crystal	space group	system	theory	result
SmTe2I	Cmcm	-	r2SCAN+rVV10	volume per atom 36.4 Å³ per atom
AcHO	P4/nmm	-	r²SCAN	bulk modulus B0 90 GPa
MoHgO4 (111)	C2/c	-	r²SCAN	surface energy σ 0.31 J m⁻²
Ta3Y8PbO21	C2	-	r2SCANh	volume per atom 13.4 Å³ per atom
CoZr3CsP2S2	R-3m	-	PBEsol	calculated electronic band gap 0.00 eV
AlNiAgBr6	R3	compare: mixture	LDA	LDA equilibrium volume 23.55 Å³ per atom; E_f (LDA) -0.638 eV/atom; maximum atomic moment m_max within the LDA 1.29 μ_B
ZnIrZr (130)	Cmcm	-	the study of adsorption in the RPA (on RPBE's orbitals and structures)	RPA energy of atop CO relative to its most stable non-atop site 0.01 eV; random-phase approximation (RPA) energy of atop-bound H minus that at its lowest-energy alternative site 0.13 eV
Cs2HfSBr4	P4/mmm	(100) surface, against: water	r2SCAN+rVV10	semilocal ionisation potential IP = E_vac − EV 4.75 eV; electron affinity (semilocal DFT) 1.95 eV